DFT results

bare TiN(100), surface Ti atom (bonded to 5 N, and to Cl of the adsorbate; 0.1 Å above the adsorbate-free surface's top heavy atom; one of 2 alike) beside the adsorbed product of the step HfCl3* → HfCl2* + Cl* (earlier: HfCl4 dissociates at its bond to Cl), coverage 0.86 per nm²
functional: PBEsol ΔSCF on r²SCAN+rVV10 geometries
remark: its lab check passed, but had no case like this; its calibration, in a metal, may not carry over; the product may have lower forms
binding energy of the Ti 2p3/2 photoemission line (zero at the Fermi level, calibrated using one measured line): 455.23 eV

SiO₂(101) (α-cristobalite, 4.9 single Si-OH/nm²), ordered monolayer of the silanetriol C11H27NO3Si (O-H* + R-Si(OH)3 → O-Si(OH)2R* + H2O, R = 11-aminoundecyl)
functional: rev-vdW-DF2
remark: not checked against measurements; the silanes aren't cross-linked; a small difference, which magnifies errors
differential reaction energy per molecule from 2.45 to 4.90 molecules/nm² (negative = favorable): -1.5 eV

amorphous InGaZnO4 with 6.9 OH per nm², etch step *Ga + *OH + HF(g) + NH3(g) → *Ga-F + H2O(g) + NH3(g) (HF turning OH into H2O, with NH3 as the proton's relay, with its F going to Ga), 1.16 nm² cell
functional: r²SCAN+rVV10
remark: one patch of a glass that a learned potential made; the surface is metastable, as it has a lower form
ZPVE correction to the pre-reaction co-adsorption energy of both molecules: 0.14 eV
zero-point energy correction to the reaction energy, from separated reactants to separated products: 0.00 eV

AlH2(N(CH3)2) adsorbed on Al/Ni-terminated NiAl(110)
functional: rev-vdW-DF2
length of the longest Al-H bond within the adsorbed species: 1.85 Å

polar orthorhombic (Pca21) HfO2 with Ti on 18.8% of the cation sites, stress-free, one quasi-random Hf26Ti6O64 cell
functional: DFT-r2SCAN
remark: not checked against measurements; uncertain, as one strain is very soft
VRH bulk modulus: 104 GPa
shear modulus (Voigt–Reuss–Hill average): 89 GPa

otherwise hydrogen-covered silicon (001)-(2×1) surface, reaction Cl* + H* → HCl(g) (recombinative desorption) at the two atoms of one dimer (Si-Cl and Ge-H), A = 2.36 nm² per surface cell
functional: HSE06-D3(BJ)//r²SCAN+rVV10
remark: r2SCAN+rVV10 missed its lab check on barriers; no saddle was found
E_act: 2.66 eV

shorted MIM capacitor with a wurtzite AlN(0001) dielectric and W(110) electrodes, 12-cation-layer monodomain film, abrupt interfaces, body-centered cubic tungsten strained to match
functional: LDA on r²SCAN+rVV10 geometries
remark: the same calculation in HSE06 missed its lab check
n-type Schottky barrier with polarisation pointing away from the interface: 1.76 eV
electron Schottky barrier height with polarization pointing toward the interface: 2.57 eV
p-type SBH (polarization away from the interface): 2.57 eV
EF − EV at the interface that the polarisation points towards: 1.77 eV

HfO₂(1̄11) (monoclinic, hydroxylated, 2.3 terminal OH nm⁻² + 2.3 bridging OH nm⁻²), Hf atom (in C6H18HfN3; bonded to 3 N, and to 2 O of the surface) of the adsorbed product of the step O-H* + HfCp(NMe2)3 → O-Hf(NMe2)3* + CpH, coverage 0.76 × 10¹⁴ cm⁻²
functional: PBEsol ΔSCF on r²SCAN+rVV10 geometries
remark: its lab check passed, but had no case like this; its calibration, in a metal, may not carry over; the product may have lower forms; less sure for a transition metal in a compound
BE(Hf 4f7/2) relative to E_vac of the surface prior to adsorption (single-line experimental calibration): 20.30 eV